First-principles data

Formula & Space group & System & Method & Result \\
\hline
MgSiO$_{3}$ (magnesium metasilicate) & No. 14 & +3% biaxial strain parallel to (100), zero out-of-plane strain & PBEsol & strain energy 10.29 meV atom⁻¹; half-trace of the in-plane stress tensor (compression negative) 4.489 GPa \\
Mn$_{13}$Fe$_{3}$ & No. 38 & (100) biaxial strain, ε = +1.2% & MEAM (force field) & strain energy 1.145 meV atom⁻¹; half-trace of the in-plane stress tensor (compression negative) 1.161 GPa \\
C$_{4}$O$_{2}$Se$_{4}$ & No. 14 & (010) biaxial strain, ε = -0.75% & rVV10 & strain energy 0.352 meV atom⁻¹; half-trace of the in-plane stress tensor (compression negative) -0.411 GPa \\
Cd2Hg3S5 & R3m & +2.4% uniaxial strain along [1-100] & r2SCAN & strain energy 2.056 meV atom⁻¹; applied uniaxial stress (σ > 0 for tension) 1.136 GPa \\
In$_{4}$AlPAs$_{4}$ & No. 8 & (001) biaxial strain, ε = -1% & SevenNet-l3i5+D3(BJ) (machine-learned potential) & strain energy 1.511 meV atom⁻¹; half-trace of the in-plane stress tensor (compression negative) -0.912 GPa \\
CoNi$_{2}$Pd & No. 123 & (001) biaxial strain, ε = +1% & EAM (force field) & strain energy 0.920 meV atom⁻¹; half-trace of the in-plane stress tensor (compression negative) 1.182 GPa \\
FeCo$_{3}$Pt & No. 11 & +1.5% biaxial strain parallel to (001), zero out-of-plane strain & PET-OMat-S (machine-learned potential) & strain energy 6.358 meV atom⁻¹; half-trace of the in-plane stress tensor (compression negative) 5.468 GPa \\
HfNbTaTiC$_{4}$ & No. 2 & (100) biaxial strain, ε = -0.8% & PET-MAD-S 1.6 (machine-learned potential) & strain energy 2.170 meV atom⁻¹; half-trace of the in-plane stress tensor (compression negative) -3.898 GPa \\
Ti$_{2}$Co$_{3}$Al & No. 123 & (001) biaxial strain, ε = -0.75% & MACE-MPA-0 (machine-learned potential) & strain energy 0.998 meV atom⁻¹; half-trace of the in-plane stress tensor (compression negative) -1.634 GPa \\
RuGa2 & Fddd & +1% biaxial strain in the (001) plane & r2SCAN & strain energy 2.379 meV atom⁻¹; half-trace of the in-plane stress tensor (compression negative) 2.901 GPa \\
Cd2TaN3 & C2/m & +2.4% uniaxial strain along [100], other dimensions held & PBEsol & strain energy 6.454 meV atom⁻¹; applied uniaxial stress (σ > 0 for tension) 6.766 GPa \\
TiWRu$_{3}$Co$_{3}$ & No. 115 & (100) biaxial strain, ε = +2% & MACE-MPA-0 (machine-learned potential) & strain energy 9.183 meV atom⁻¹; half-trace of the in-plane stress tensor (compression negative) 5.458 GPa \\
Ca$_{3}$ScNSb$_{2}$ & No. 71 & +0.5% [010] uniaxial strain & r2SCAN & strain energy 0.218 meV atom⁻¹; applied uniaxial stress (σ > 0 for tension) 0.628 GPa \\
RaCrS$_{2}$ & No. 129 & (001) biaxial strain, ε = +4.5% & PBEsol & strain energy 42.08 meV atom⁻¹; half-trace of the in-plane stress tensor (compression negative) 5.701 GPa \\
Pd3Zn2In & P4/mmm & -3.6% uniaxial strain along [100] & PET-MAD-S 1.6 (machine-learned potential) & strain energy 3.598 meV atom⁻¹; applied uniaxial stress (σ > 0 for tension) -2.425 GPa \\
D019 WCo$_{3}$ & - & (10$\bar{1}$0) biaxial strain, ε = +1.6% & EAM (force field) & strain energy -55.63 meV atom⁻¹; half-trace of the in-plane stress tensor (compression negative) -5.098 GPa \\